DFT-HSE06 predicts that a (110)-oriented surface of Ta2AuAl (P4mm, #99) (6.0 Å thin film) (remark: doubtful: it includes the strain energy of another functional's geometry) has a specific surface energy of 2.07 J/m².
r2SCAN+rVV10 gives the (010) surface of Ta2NiGe (P21/m) (3.6 Å film) a specific surface energy of 2.68 J/m².
DFT-PBEsol gives a (010)-oriented surface of CaSn2Se3 (C2/m, #12) (19.0 Å thin film) a specific surface energy of 0.53 J/m².
r2SCAN+D3(BJ)+SOC gives a (11-20)-oriented surface of La2PdAgGe2 (P-6m2, #187) (4.4 Å thin film) (remark: doubtful: it includes the strain energy of another functional's geometry) a specific surface energy of 1.34 J/m².
DFT (LDA) gives a (010)-oriented surface of Ga2AlB2As5 (Cm, #8) (3.7 Å thin film) (remark: doubtful: it includes the strain energy of another functional's geometry) a specific surface energy of 0.73 J/m².
WC predicts that a (001)-oriented surface of HfZr2Ti2N5 (Immm, #71) (15.6 Å thin film) (remark: doubtful: it includes the strain energy of another functional's geometry) has a specific surface energy of 3.06 J/m².
r2SCAN+D3(BJ)+SOC gives a (110)-oriented surface of Nb2Ru3Al (P4/mmm, #123) (6.6 Å thin film) a specific surface energy of 2.69 J/m².
r2SCAN+rVV10 predicts that the (110) surface of CoNiAs (F-43m) (3.8 Å film) has a specific surface energy of 1.72 J/m².
DFT-HSE06 predicts that the (110) surface of Zr4CrZn3 (P4/mmm) (9.3 Å film) (remark: doubtful: it includes the strain energy of another functional's geometry) has a specific surface energy of 1.44 J/m².
DFT-r2SCAN predicts that the (11-20) surface of YCu3P2 (P-3m1) (3.9 Å film) has a specific surface energy of 1.05 J/m².
DFT (LDA) gives a (11-20)-oriented surface of MgPbSnSe3 (P3m1, #156) (8.3 Å thin film) (remark: doubtful: it includes the strain energy of another functional's geometry) a specific surface energy of 0.47 J/m².
DFT-HSE06 predicts that a (0001)-oriented surface of Ta3Te4 (P63/m, #176) (8.9 Å thin film) (remark: doubtful: it includes the strain energy of another functional's geometry) has a specific surface energy of 0.91 J/m².
DFT-r2SCAN gives a (11-20)-oriented surface of AlSiCN (P3m1, #156) (10.8 Å thin film) a specific surface energy of 2.66 J/m².
vdW-DF2 predicts that a (010)-oriented surface of BaZn2Al5 (Immm, #71) (11.0 Å thin film) (remark: doubtful: it includes the strain energy of another functional's geometry) has a specific surface energy of 0.54 J/m².
r2SCAN+D3(BJ) gives a (100)-oriented surface of CaCl2-type platinic oxide (13.4 Å thin film) a specific surface energy of 2.23 J/m².
DFT-r2SCAN predicts that a (10-10)-oriented surface of Sc2SbS (R-3m, #166) (9.9 Å thin film) has a specific surface energy of 1.13 J/m².